With PBE0-D3(BJ)//ωB97X-D3(BJ), we obtain for the oxidative addition IrCl3(g) + HCl(g) → IrHCl4(g) (remark: the same calculation in ωB97M-V missed its lab check on transition metals' reaction enthalpies; strong spin-orbit coupling is left out) an enthalpy change of the reaction at 298 K of -40.4 kJ mol⁻¹.

With transition-state theory with Eckart tunneling on r²SCAN-D4//ωB97X-D3(BJ), we obtain for the abstraction reaction AlF3 + H → AlF2 + HF in the gas phase a common logarithm of the high-pressure limiting rate coefficient in cm³ molecule⁻¹ s⁻¹ at 100 °C of -18.1, a common logarithm of the high-pressure limiting rate coefficient in cm³ molecule⁻¹ s⁻¹ at 200 °C of -16.3, a common logarithm of the high-pressure limiting rate coefficient in cm³ molecule⁻¹ s⁻¹ at 300 °C of -15.2 and a common logarithm of the high-pressure limiting rate coefficient in cm³ molecule⁻¹ s⁻¹ at 400 °C of -14.4.

Calculations on the gas-phase reaction Cr(vtms)(CO)5 → Cr(CO)5 + SiMe3(vinyl) (vtms: vinyltrimethylsilane) with ωB97M-V//PBE0-D3(BJ) (remark: this method missed its lab check) yield a bond dissociation enthalpy (BDE) at 298 K of 112.3 kJ mol⁻¹, a free energy change ΔG for the reaction at 298 K, 1 bar of 54 kJ mol⁻¹, a free energy change ΔG for the reaction at 500 K, 1 bar of 14 kJ mol⁻¹ and a free energy change ΔG for the reaction at 700 K, 1 bar of -26 kJ mol⁻¹.

Calculations on molybdenum [Im-3m] ((111) biaxial tension, equal in-plane strains, zero out-of-plane normal stress) with DFT-r2SCAN yield an out-of-plane strain at 0.8% biaxial strain of -0.8 %, an out-of-plane strain at 2% biaxial strain of -1.8 % and an out-of-plane strain at 4% biaxial strain of -3.3 %.

With r²SCAN+rVV10, we obtain for an S vacancy in the interfacial region of the h-BN/ML-MoS2 stack (1.5 Å into the monolayer MoS2 from interface 1, total charge 0, reaction: the S vacancy + H2 → 2 H on its cations) (remark: one path at one site in one model; may include a change elsewhere in the stack; not checked against measurements) a reaction energy of -0.58 eV.

With r²SCAN molecular dynamics, we obtain for the Mg knock-on in magnesium oxide [Fm-3m] (struck atom bonded to 6 O, 184 atoms per cell, 0 K, momentum transfer along [0.39 -0.47 -1], 32° off the direction to a bonded atom, O lying 1.8 Å downrange at a lateral offset of 1.1 Å) (remark: not checked against measurements) a total formation energy of the relaxed defects left by a recoil of 61.6 eV of 9.42 eV.

With DLPNO-CCSD(T)/CBS//B3LYP-D4 plus ωB97M-V/SMD solvation with no outer waters, we obtain for the solution-phase binding step F⁻ + [SiF5(H2O)]⁻ ⇄ [SiF6]²⁻ + H2O (solvent: water) (remark: the same calculation in ωB97M-V/SMD missed its lab check; the method's mean absolute error on like measurements is 9.5 log units) a binding constant expressed as log10 K at 25 °C of 16.4.

With r²SCAN+rVV10, we obtain for the band of the Si-H stretch of SiH bonded to Ge and two Si (one mode per cell) at the reacting site after the step Si2H6(g) → Si2H5* + H* (at the two atoms of one dimer (bare Si and bare Si)) on clean Si0.75Ge0.25(001)-2×1 (cell covering 2.4 square nanometres) (remark: the product may have lower forms) an average length of the stretching bonds of 1.494 Å and a longitudinal Cartesian force constant between the bonded atoms of 16.0 eV/Å².

Calculations on Rh(211): Rh(CH3C(O)CHC(CH2)O)(C2H4)2* -> Rh(C2H4)2* + CH3C(O)CHC(CH2)O* with harmonic transition-state theory on rev-vdW-DF2 (remark: this method missed its lab check on barriers; a pose with a barely broken bond is lower) yield a log10 of the backward rate constant in site⁻¹ s⁻¹ at 300 °C and unit coverages of 3.3.

With r²SCAN + SOC, we obtain for NbNi3 [Pmmn] (DFT-r2SCAN optimised structure, a_0 < c_0 < b_0) an average carrier speed at the Fermi level of 3.29 ×10⁵ m/s.

With RPBE//r²SCAN+rVV10, we obtain for the reaction BH2* → BH* + H* (decomposition of an adsorbed fragment; the group's H moves to a surface Ge atom that is two bonds from its site, and its B atom bonds to a surface Ge atom that is bonded to its site) at the two atoms of one dimer (Ge-BH2 and Ge-H) on otherwise clean 2×1-reconstructed Ge(001) under an in-plane strain of −3.0% (cell cross-section 2.41 nm² parallel to the surface) (remark: r2SCAN+rVV10 missed its lab check on barriers; the surface rearranged as it relaxed) a barrier height of 1.60 eV and a backward reaction barrier of 0.90 eV.

With DFT-r2SCAN, we obtain for the coherent (111) twin boundary in cadmium telluride [F-43m] (rotational twin, p-type, carrier concentration 10×10^20 cm^-3) (remark: not checked against measurements) a fault energy per unit area of 5.4 mJ/m².

With ωB97X-D3(BJ), we obtain for gaseous AlH3(OMe2)⁻ (doublet, in loosely held pieces, anion of: (dimethyl ether)trihydridoaluminium) (remark: the ion is at best metastable) a zero-point energy of 2.670 eV.

Calculations on a free-standing (111) slab of polar orthorhombic (Pca21) HfO2 with 3 cation layers (polar axis along c, 4 H2O adsorbed on each surface per 45 Å² cell) with one-shot HSE06 on r²SCAN+rVV10 orbitals and geometries (remark: not checked against measurements; includes the effect of the field from its faces' net charge) yield a slab energy in excess of the bulk crystal and free H2O at 0 K, divided by the total area of both surfaces of -0.146 J/m² and an excess energy over the bulk monoclinic (P21/c) polymorph and free H2O molecules at 0 K of 3.5 meV per cation.

Calculations on SiHCl3 adsorbed on bare Si0.5Ge0.5(100) in the p(2×2) buckled-dimer reconstruction (cell footprint 1.22 nm²) with r²SCAN+rVV10 (remark: one random arrangement of the alloy) yield a dipole moment change per cell upon adsorption (positive end outward = positive) of 0.06 e Å, a ZPVE contribution to the adsorption energy of 0.01 eV and an adsorption entropy from harmonic vibrational frequencies at 250 °C and 1 bar of -151 J/(mol K).

With B2GP-PLYP-D3(BJ)//ωB97X-D3(BJ), we obtain for the gas-phase dissociative ionization e⁻ + AsN → As + N⁺ + 2 e⁻ (parent molecule: arsenic mononitride) (remark: this method's mean absolute error is over its lab check's limit) a thermochemical threshold E_th(0 K) of 19.38 eV.

Calculations on the reaction O-[C3H9Si]* + Hf(NMe2)4 → O-Hf(NMe2)3* + [C3H9Si]NMe2 (Hf(NMe2)4 = tetrakis(dimethylamido)hafnium) at a full inhibitor layer of (dimethylamino)trimethylsilane (bound by SiMe3(NMe2) + H* → SiC3H9* + C2H7N; 3.0 per nm²), less one molecule per cell, on hydroxylated monoclinic ZrO2(-111) with 4.5 bridging OH nm⁻² (cell footprint 1.33 nm²) with ωB97M-V//r²SCAN+rVV10 (remark: not checked against measurements; from a constrained structure, not a true saddle) yield an E_TS − E(separated reactants) of 0.85 eV and an activation energy from the adsorbed state of 1.93 eV.

With PBEsol + Kubo-Greenwood, we obtain for amorphous solid Rh20Al80 (melt-quenched, static structure) (remark: the same calculation in r2SCAN missed its lab check on glasses; a learned potential made the glass) a residual resistivity of 129 uOhm cm.

Calculations on the ligand transfer O* + PCl3 → O-PCl2* + Cl*, which hands Cl to a top Si atom (originally bonded to 4 O) on amorphous SiO2 with 1.4 free OH per nm² (1.45 nm² cell) with ωB97M-V//r²SCAN+rVV10 (remark: not checked against measurements; one patch of a glass that a learned potential made; the site is in a strained three-membered ring; the surface is metastable, as it has a lower form) yield an activation barrier relative to the adsorbed state of 1.59 eV, a transition-state energy vs. reactants at infinite separation of 1.05 eV, a backward reaction barrier of 2.68 eV and a largest cumulative energy rise between any state and a later one on the reaction pathway of 1.59 eV.

With r²SCAN+rVV10//rev-vdW-DF2, we obtain for SiH3Cl/CoSi2(110) with mixed Co/Si termination (remark: the same calculation in rev-vdW-DF2 missed its lab check on binding energies; some starts fell apart, so it may be short-lived) a ΔG_ads (harmonic approximation, 200 °C, 10 Pa) of 0.61 eV, a ΔG_ads (harmonic approximation, 300 °C, 10 Pa) of 0.83 eV and a ΔG_ads (harmonic approximation, 400 °C, 10 Pa) of 1.05 eV.

Calculations on the CH3CH2OH + I → CH3CH2O + HI reaction with all species adsorbed on Cu(111) with r²SCAN+rVV10//rev-vdW-DF2 (remark: the same calculation in rev-vdW-DF2 missed its lab check; only an estimate, as no saddle converged) yield an E_a relative to separately adsorbed reactants of 1.70 eV.

Calculations on the reaction CH3CH2CH2CH2* → CH3CH2CH2CH* + H* on Al-terminated γ-TiAl(110) with harmonic transition-state theory on r²SCAN+rVV10//rev-vdW-DF2 (remark: the same calculation in rev-vdW-DF2 missed its lab check on barriers; the slab's lower magnetic state isn't used) yield a log₁₀ of the forward rate constant k_f (s⁻¹) at 200 °C of 6.5, a log₁₀ of the forward rate constant k_f (s⁻¹) at 300 °C of 7.5, a log₁₀ of the forward rate constant k_f (s⁻¹) at 400 °C of 8.3 and a log10 of the backward rate constant in site⁻¹ s⁻¹ at 300 °C and unit coverages of 1.4.

With r²SCAN-D4//ωB97X-D3(BJ), we obtain for the fragmentation of gaseous CH2FCF3 into CF3 and CH2F⁻ upon electron capture (parent molecule: 1,1,1,2-tetrafluoroethane) (remark: not checked against measurements) a thermochemical threshold E_th(0 K) of 3.80 eV.

With r²SCAN+rVV10, we obtain for N,N'-diisopropylformamidine adsorbed on hydroxylated α-Al2O3(0001), with 15.3 bridging OH per nm² (adsorbed without dissociation, 0.73/nm²) (remark: not checked against measurements) a ΔE_ads (negative means binding) of -1.05 eV.

With binary-encounter-Bethe (BEB) theory on Hartree-Fock orbitals with an ωB97M-V threshold, we obtain for gaseous Ti(OEt)2 (name: diethoxotitanium) (remark: not checked against measurements; Hartree-Fock's electronic state may differ from DFT's) an electron-impact TICS at 8 eV of 0.233 Å², an electron-impact TICS at 10 eV of 0.517 Å², an electron-impact TICS at 12 eV of 0.913 Å², an electron-impact TICS at 15 eV of 2.34 Å², an electron-impact TICS at 20 eV of 5.86 Å² and an electron-impact TICS at 30 eV of 11.3 Å².

Calculations on interstitial Ti in α-gallium nitride (total magnetization (μB): 1 for q = +3, 2 for q = +2) with r²SCAN + one-dimensional multiphonon theory with HSE06 coupling (remark: one vibration describes it poorly; from an extrapolated curve; depends on where the coupling is taken; such values missed their lab check badly, and real capture can be far faster) yield a direct NMP electron capture cross section, 300 K, charge state +3 of 2e-13 cm².

Calculations on the gas-phase dissociative ionization e⁻ + Si(iPr)3 → Si(iPr)2 + iPr⁺ + 2 e⁻ with r²SCAN-D4//ωB97X-D3(BJ) (remark: not checked against measurements) yield a thermochemical threshold E_th(0 K) of 9.78 eV.

Calculations on yttrium and tantalum co-doped Hf0.5Zr0.5O2, monoclinic P21/c polymorph, 12.5% and 12.5% of cation sites respectively (cell and ions relaxed to zero stress, single Hf12Zr12Y4Ta4O64 SQS cell) with r²SCAN+rVV10 yield a mass density of 7.949 g/cc and an effective infrared-active mode frequency of 337 cm^-1.

With HSE06//r²SCAN+rVV10, we obtain for the reaction HF(g) → HF(surface, split or whole) on rearranged OH-bearing amorphous Ta2O5 surface at an adsorbed HF coverage of 1.6 nm⁻² (simulation cell with a 1.27 nm² cross-section parallel to the surface) (remark: not checked against measurements; one patch of a glass that a learned potential made) a mean reaction energy between zero coverage and this coverage of -1.23 eV and an avg. reaction energy, initial coverage 0.8 nm⁻², final coverage as stated of -1.37 eV.

With DFT-r2SCAN, we obtain for oxygen vacancy in a metal-insulator-metal structure with amorphous HfO2 and W(110) electrodes (at interface 2, 1.3 Å away from the last atomic plane of the electrode, bonded to 1×Hf and 3×W, 8.8×10¹³ cm⁻²) (remark: one site in one model; only its sign was checked against measurements) a ΔΦ_e, positive for increasing effective work function of 0.03 eV.

Calculations on a substrate-free layer, 0.68 nm thick, parallel to the (110) plane of tungsten disilicide [I4/mmm] (3 atomic planes, ordered array of 5.6 O adatoms per nm² on the upper surface) with DFT-r2SCAN (remark: not checked against measurements) yield an energy of adsorption per oxygen atom from 1/2 O2, negative when bound, neglecting zero-point vibrations of -3.25 eV.

With PBEsol ΔSCF on r²SCAN geometries, we obtain for the Si-N pair (Si_Hf–N_O) in HZO [Pc] (polar orthorhombic phase, Hf and Zr in alternate (001) planes, charge -1, on the O site with 2 Hf at 2.12 to 2.24 Å and 2 Zr at 2.15 to 2.26 Å, atom: N with 1 Si at 1.67 Å, 2 Zr at 2.21 to 2.27 Å and 1 Hf at 2.23 Å, part of the defect) (remark: such values missed their lab check) a N 1s core-level binding energy shift relative to substitutional N on the O site in charge state -1 of 0.72 eV.